| compound | space group | theory | result |
|---|---|---|---|
| trigonal Hg3HfTe2F6 | P-3m1 | r²SCAN+rVV10 | Vzz at the F nucleus 2.77 ×10²¹ V/m²; F quadrupolar asymmetry parameter ηQ 0.45 |
| Sr2GdCu2NbO8 | I4/mcm | r²SCAN+U | Vzz at the Sr nucleus 1.14 ×10²¹ V/m²; Sr quadrupolar asymmetry parameter ηQ 0.62; abs(CQ) for Sr 8.39 MHz; frequency of the uppermost Sr NQR line 1.35 MHz; Vzz at the Gd nucleus -5.96 ×10²¹ V/m²; Gd quadrupolar asymmetry parameter ηQ 0.00 |
| Hf2TiNiPd3As4 | Pm | r2SCAN | Vzz at the Ti nucleus -1.09 ×10²¹ V/m²; Ti quadrupolar asymmetry parameter ηQ 0.55; abs(CQ) for Ti 6.48 MHz; frequency of the uppermost Ti NQR line 1.34 MHz; Vzz at the Ni nucleus 1.00 ×10²¹ V/m²; Ni quadrupolar asymmetry parameter ηQ 0.36 |
| rhombohedral Ag6Zn12Al | R-3 | r2SCAN | Vzz at the Ag nucleus 4.20 ×10²¹ V/m²; Ag quadrupolar asymmetry parameter ηQ 0.17; Vzz at the Al nucleus 0.88 ×10²¹ V/m²; Al quadrupolar asymmetry parameter ηQ 0.00; abs(CQ) for Al 3.11 MHz; frequency of the uppermost Al NQR line 0.933 MHz |
| cubic LuCu6O8 | Fm-3m | r2SCAN | Vzz at the Lu nucleus -1.62 ×10²¹ V/m²; Lu quadrupolar asymmetry parameter ηQ 0.00; abs(CQ) for Lu 137 MHz; frequency of the uppermost Lu NQR line 29.4 MHz; Vzz at the Cu nucleus -0.81 ×10²¹ V/m²; Cu quadrupolar asymmetry parameter ηQ 0.34 |
| tetragonal MgPdAu2 | I-4m2 | r2SCAN | Vzz at the Mg nucleus -0.39 ×10²¹ V/m²; Mg quadrupolar asymmetry parameter ηQ 0.00; abs(CQ) for Mg 1.88 MHz; frequency of the uppermost Mg NQR line 0.565 MHz; Vzz at the Pd nucleus 4.38 ×10²¹ V/m²; Pd quadrupolar asymmetry parameter ηQ 0.00 |
| monoclinic C12H12B2N4 | P2_1/c | r²SCAN+rVV10 | Vzz at the B nucleus 2.63 ×10²¹ V/m²; B quadrupolar asymmetry parameter ηQ 0.69; abs(CQ) for B 2.58 MHz; frequency of the uppermost B NQR line 1.39 MHz |
| cubic Ca12PdZn6 | Im-3 | r2SCAN | Vzz at the Ca nucleus 1.23 ×10²¹ V/m²; Ca quadrupolar asymmetry parameter ηQ 0.73; abs(CQ) for Ca 1.22 MHz; frequency of the uppermost Ca NQR line 0.246 MHz; Vzz at the Pd nucleus 0.00 ×10²¹ V/m²; Vzz at the Zn nucleus 3.13 ×10²¹ V/m² |
| Sc4SbTe2Se | P2/m | r2SCAN | Vzz at the Sb nucleus 0.30 ×10²¹ V/m²; Sb quadrupolar asymmetry parameter ηQ 0.29; abs(CQ) for Sb 3.89 MHz; frequency of the uppermost Sb NQR line 1.15 MHz; Vzz at the Se nucleus 1.49 ×10²¹ V/m²; Se quadrupolar asymmetry parameter ηQ 0.82 |
| tetragonal CsSrH2F | P4/mmm | r2SCAN | Vzz at the F nucleus -0.68 ×10²¹ V/m²; F quadrupolar asymmetry parameter ηQ 0.00 |
| rhombohedral NbV2C2 | R-3m | r2SCAN | Vzz at the Nb nucleus -1.22 ×10²¹ V/m²; Nb quadrupolar asymmetry parameter ηQ 0.00; abs(CQ) for Nb 9.48 MHz; frequency of the uppermost Nb NQR line 1.58 MHz; Vzz at the V nucleus -1.07 ×10²¹ V/m²; V quadrupolar asymmetry parameter ηQ 0.00 |
| Na2HgMnBr6 | R3 | r²SCAN+U+rVV10 | Vzz at the Mn nucleus 0.25 ×10²¹ V/m²; Mn quadrupolar asymmetry parameter ηQ 0.08; abs(CQ) for Mn 2.03 MHz; frequency of the uppermost Mn NQR line 0.609 MHz |
| rhombohedral Cs2Pb(SeO3)2 | R-3m | r2SCAN | Vzz at the Cs nucleus 1.74 ×10²¹ V/m²; Cs quadrupolar asymmetry parameter ηQ 0.00; abs(CQ) for Cs 0.144 MHz; frequency of the uppermost Cs NQR line 0.031 MHz; Vzz at the Pb nucleus 0.33 ×10²¹ V/m²; Pb quadrupolar asymmetry parameter ηQ 0.00 |
| monoclinic MgAg6In5 | C2/m | r2SCAN | Vzz at the Mg nucleus -1.04 ×10²¹ V/m²; Mg quadrupolar asymmetry parameter ηQ 0.36; abs(CQ) for Mg 5.01 MHz; frequency of the uppermost Mg NQR line 1.47 MHz |
| orthorhombic Ba3SbP | Cmmm | r²SCAN+rVV10 | Vzz at the P nucleus -1.71 ×10²¹ V/m²; P quadrupolar asymmetry parameter ηQ 0.25 |
| hexagonal FeAt3O9 | P6_3 | r2SCAN | Vzz at the Fe nucleus 0.006 ×10²¹ V/m²; Fe quadrupolar asymmetry parameter ηQ 0.00; Vzz at the At nucleus -62.2 ×10²¹ V/m²; At quadrupolar asymmetry parameter ηQ 0.48 |
| monoclinic Mg3NiSi3 | C2/m | r2SCAN | Vzz at the Ni nucleus 1.95 ×10²¹ V/m²; Ni quadrupolar asymmetry parameter ηQ 0.27; abs(CQ) for Ni 7.63 MHz; frequency of the uppermost Ni NQR line 3.86 MHz |
| orthorhombic Rb2NiBr2Cl2 | Cmmm | r²SCAN+U+rVV10 | Vzz at the Rb nucleus 1.50 ×10²¹ V/m²; Rb quadrupolar asymmetry parameter ηQ 0.19; abs(CQ) for Rb 4.85 MHz; frequency of the uppermost Rb NQR line 2.44 MHz; Vzz at the Ni nucleus -16.3 ×10²¹ V/m²; Ni quadrupolar asymmetry parameter ηQ 0.15 |
| trigonal TlScGeI6 | P312 | r²SCAN+rVV10 | Vzz at the Tl nucleus -1.44 ×10²¹ V/m²; Tl quadrupolar asymmetry parameter ηQ 0.00; Vzz at the Sc nucleus -0.171 ×10²¹ V/m²; Sc quadrupolar asymmetry parameter ηQ 0.00; abs(CQ) for Sc 0.912 MHz; frequency of the uppermost Sc NQR line 0.195 MHz |
| hexagonal Zr5Sn3Si | P6_3/mcm | r2SCAN | Vzz at the Sn nucleus -11.6 ×10²¹ V/m²; Sn quadrupolar asymmetry parameter ηQ 0.65; Vzz at the Si nucleus 3.90 ×10²¹ V/m²; Si quadrupolar asymmetry parameter ηQ 0.00 |
| orthorhombic Ba2Au3Ga | Pmm2 | r2SCAN | Vzz at the Ga nucleus 9.68 ×10²¹ V/m²; Ga quadrupolar asymmetry parameter ηQ 0.15; abs(CQ) for Ga 40.0 MHz; frequency of the uppermost Ga NQR line 20.1 MHz |
| Sc3Cu2Zn7 | R-3m | r2SCAN | Vzz at the Cu nucleus -1.44 ×10²¹ V/m²; Cu quadrupolar asymmetry parameter ηQ 0.00; abs(CQ) for Cu 7.67 MHz; frequency of the uppermost Cu NQR line 3.84 MHz |
| monoclinic K2TlF3 | C2/m | r2SCAN | Vzz at the Tl nucleus -0.38 ×10²¹ V/m²; Tl quadrupolar asymmetry parameter ηQ 0.40 |
| Ag2V3SeS6 | Amm2 | r2SCAN | Vzz at the Ag nucleus -11.7 ×10²¹ V/m²; Ag quadrupolar asymmetry parameter ηQ 0.67; Vzz at the Se nucleus 62.8 ×10²¹ V/m²; Se quadrupolar asymmetry parameter ηQ 0.03 |